We ran r²SCAN on AgCO₂ (P2₁/c, no. 14) and found that its density of states effective mass for electrons is 7.1 m_e, its effective DOS Nc (T = 300 K) is 4.8e+20 per cm³, its energy of the next conduction band above the lowest one is 0.00 eV, its mh* is 3.2 m_e, its hole density-of-states effective mass is 10 m_e and its effective density of states in the valence band at room temperature is 8.3e+20 per cm³. We ran r²SCAN on Ca₄Na₃O₁₅P₃Te (P6₃, no. 173) and found that its density of states effective mass for electrons is 4.7 m_e, its effective DOS Nc (T = 300 K) is 2.5e+20 per cm³, its energy of the next conduction band above the lowest one is 0.42 eV, its hole density-of-states effective mass is 22 m_e, its effective density of states in the valence band at room temperature is 2.6e+21 per cm³ and its energy separation between the two highest valence bands is 0.00 eV. When AgFrLa₂S₄ (Cmcm, no. 63) is calculated with r²SCAN+rVV10, the average net Bader charge per Fr atom is 0.80 e, the average net Bader charge per Ag atom is 0.29 e, the average net Bader charge per La atom is 1.92 e and the average net Bader charge per S atom is -1.23 e. We ran r²SCAN on O₈Ra₃Tc₂ (R3̄m, no. 166) and found that its magnetic moment per atom is 0.00 μ_B/atom. We ran r²SCAN+rVV10 shifted to the HSE06 gap on C₁₆H₁₄N₄S₂ (Pc, no. 7) and found that its static refractive index n(0) is 1.83, its electronic dielectric constant is 3.36, its real refractive index (589 nm) is 1.88, its long-wavelength Δn is 0.149, its birefringence Δn at 589 nm is 0.162 and its νd is 22. When F₆NiSn₂ (C2/c, no. 15) is calculated with r²SCAN+U, the magnetic moment per atom is 0.00 μ_B/atom. We ran r²SCAN on MgPt5Si (P4/mmm) and found that its L* value is 81, its redness (a*) is -2, its b* value is -3 and its chroma C* is 3. When Ag2SnF8 (C2/m) is calculated with r²SCAN, the largest spin magnetic moment in an atom-centered sphere is 0.54 μB. When SrMnFeC2 (I-4m2) is calculated with r²SCAN, the ρλ along the worst axis is 88.8 ×10⁻¹⁶ Ω m² and the current spin polarization is -61 %. We ran r²SCAN on PrPt2B2C (I4/mmm) and found that its Fermi-level density of states g(EF) in the presence of SOC is 0.34 per eV per atom. We ran r²SCAN on Cs2RbAg2F7 (I4/mmm) and found that its L* value is 45, its redness (a*) is 33, its b* value is 71 and its chroma C* is 78. We ran r²SCAN on Zn3InGaO6 (R3m) and found that its shear modulus of elasticity is 54.4 GPa, its E is 147 GPa, its transverse contraction ratio is 0.35, its density is 6.13 g/cc, its bulk modulus −V(∂P/∂V) is 167 GPa and its AU is 0.15.